{"formula": "amorphous InGaZnO4 of low density (4.75 g/cm³)", "case": "Zn atom (neighbours O at 1.91, 1.94, 2.02 and 2.12 Å; nearest metal Ga at 2.81 Å; 6.9 Å from the defect) at an O vacancy holding one H (charge 0; as H on metal; the missing O was bonded to 1 Ga and 2 Zn; nearest metals Ga at 1.7 Å, Zn at 2.8 Å, Zn at 2.8 Å, In at 3.0 Å and In at 3.6 Å)", "xc": "r2SCAN meta-GGA", "remark": "not checked against measurements; a learned potential made the glass; the isotropic part lacks core polarization; this form is never the stable one in HSE06", "isotropic value of the ⁶⁷Zn hyperfine A tensor [MHz]": 18.7, "⁶⁷Zn hyperfine coupling Axx (smallest-magnitude principal value) [MHz]": 17.1, "⁶⁷Zn hyperfine tensor eigenvalue of second-largest magnitude [MHz]": 18.1, "principal value of A(⁶⁷Zn) with the largest magnitude [MHz]": 20.8}
{"formula": "Ga-Zn-O in the amorphous phase (Ga:Zn at. ratio 1:1)", "case": "Zn atom (neighbours O at 1.93, 1.95 and 1.99 Å; nearest metal Zn at 2.89 Å; 1.74 Å from the defect) at an O vacancy with one H 3.2 Å away (charge 0; as H on metal; the missing O was bonded to 2 Ga and 1 Zn; the metals nearest to the vacant site are Ga at 1.6 Å, Zn at 1.7 Å, Zn at 2.6 Å, Ga at 3.1 Å and Ga at 3.2 Å)", "xc": "HSE06 on r²SCAN geometries", "remark": "not checked against measurements; a learned potential made the glass; the isotropic part lacks core polarization; this form is never the stable one in HSE06", "isotropic value of the ⁶⁷Zn hyperfine A tensor [MHz]": 120, "⁶⁷Zn hyperfine coupling Axx (smallest-magnitude principal value) [MHz]": 110, "⁶⁷Zn hyperfine tensor eigenvalue of second-largest magnitude [MHz]": 113, "principal value of A(⁶⁷Zn) with the largest magnitude [MHz]": 137}
{"formula": "a-In–Ga–Zn–O with cation ratio In:Ga:Zn = 5:1:6", "case": "Zn atom (neighbours O at 1.91, 1.91 and 2.15 Å; nearest metal Ga at 2.78 Å; 1.67 Å from the defect) at an O vacancy holding one H (charge 0; as H on metal; the missing O was bonded to 1 In, 1 Ga and 1 Zn; nearest metals Zn at 1.7 Å, Ga at 1.8 Å, In at 2.3 Å, Zn at 3.4 Å and Zn at 3.5 Å)", "xc": "r2SCAN meta-GGA", "remark": "not checked against measurements; a learned potential made the glass; it may ionize in a larger cell; the isotropic part lacks core polarization; this form is never the stable one in HSE06", "isotropic value of the ⁶⁷Zn hyperfine A tensor [MHz]": 119, "⁶⁷Zn hyperfine coupling Axx (smallest-magnitude principal value) [MHz]": 108, "⁶⁷Zn hyperfine tensor eigenvalue of second-largest magnitude [MHz]": 113, "principal value of A(⁶⁷Zn) with the largest magnitude [MHz]": 136}
{"formula": "a-In–Ga–Zn–O with cation ratio In:Ga:Zn = 1:1:4", "case": "Zn atom (neighbours O at 1.93, 1.93 and 2.08 Å; nearest metal Zn at 2.64 Å; 1.68 Å from the defect) with the most spin in its sphere at an O vacancy with one H 2.3 Å away (charge 0; as H on metal; the missing O was bonded to 1 In and 3 Zn; the metals nearest to the vacant site are Zn at 1.7 Å, Zn at 1.8 Å, Zn at 1.8 Å, In at 2.3 Å and Ga at 3.6 Å)", "xc": "HSE06 on r²SCAN geometries", "remark": "not checked against measurements; a learned potential made the glass; it may ionize in a larger cell; the isotropic part lacks core polarization; this form is never the stable one in HSE06", "isotropic value of the ⁶⁷Zn hyperfine A tensor [MHz]": 220, "⁶⁷Zn hyperfine coupling Axx (smallest-magnitude principal value) [MHz]": 206, "⁶⁷Zn hyperfine tensor eigenvalue of second-largest magnitude [MHz]": 211, "principal value of A(⁶⁷Zn) with the largest magnitude [MHz]": 243}
{"formula": "a-In–Ga–Zn–O with cation ratio In:Ga:Zn = 3:2:1", "case": "Zn atom (neighbours O at 1.87, 1.91 and 2.06 Å; nearest metal Ga at 2.66 Å; 1.68 Å from the defect) at an O vacancy with one H 3.4 Å away (charge 0; as H on metal; the missing O was bonded to 1 Ga and 3 Zn; the metals nearest to the vacant site are Zn at 1.7 Å, Ga at 1.8 Å, Zn at 2.0 Å, In at 3.2 Å and Ga at 3.5 Å)", "xc": "HSE06 on r²SCAN geometries", "remark": "not checked against measurements; a learned potential made the glass; the isotropic part lacks core polarization; this form is never the stable one in HSE06", "isotropic value of the ⁶⁷Zn hyperfine A tensor [MHz]": 153, "⁶⁷Zn hyperfine coupling Axx (smallest-magnitude principal value) [MHz]": 140, "⁶⁷Zn hyperfine tensor eigenvalue of second-largest magnitude [MHz]": 145, "principal value of A(⁶⁷Zn) with the largest magnitude [MHz]": 174}
{"formula": "Ga-Zn-O in the amorphous phase (Ga:Zn at. ratio 1:5)", "case": "Zn atom (neighbours O at 1.94, 1.96, 2.00 and 2.09 Å; nearest metal Ga at 2.86 Å; 4.67 Å from the defect) at an O vacancy with one H 2.4 Å away (charge 0; as H on metal; the missing O was bonded to 1 Ga and 3 Zn; the metals nearest to the vacant site are Ga at 1.7 Å, Zn at 2.1 Å, Zn at 2.1 Å, Zn at 2.5 Å and Ga at 3.2 Å)", "xc": "r2SCAN meta-GGA", "remark": "not checked against measurements; a learned potential made the glass; the isotropic part lacks core polarization; this form is never the stable one in HSE06", "isotropic value of the ⁶⁷Zn hyperfine A tensor [MHz]": 5.5, "⁶⁷Zn hyperfine coupling Axx (smallest-magnitude principal value) [MHz]": 4.9, "⁶⁷Zn hyperfine tensor eigenvalue of second-largest magnitude [MHz]": 5.1, "principal value of A(⁶⁷Zn) with the largest magnitude [MHz]": 6.4}